- amorphous Al57Si36P7 oxide: r2SCAN (remark: a learned potential made the glass) static dielectric constant 5.43
- melt-quenched amorphous Si₂₃.₃B₁₁.₄Ba₆.₁O₃₇.₉N₂₁.₃: r2SCAN with HSE06's shift (remark: a learned potential made the glass) calculated Tauc gap 5.05 eV, refractive index at 633 nm 1.676
- melt-quenched amorphous Ge-Se-S-Te (28 at.% Se, 19 at.% S and 8 at.% Te, balance Ge): r2SCAN+rVV10 (remark: a learned potential made the glass) density 4.349 g/cm³, Young's modulus 27.0 GPa, mean coordination 2.91, mean bond length 2.452 Å, formation energy -0.134 eV/atom
- amorphous Ge28As6Se66: a learned potential density 3.978 g/cm³, number density 31.13 atoms/nm³, mean coordination 2.632